When ordered Na0.25Rb0.75H (Pmmm) is calculated with LDA (remark: doubtful), the harmonic mean of the directional hole effective masses is 0.641 m0.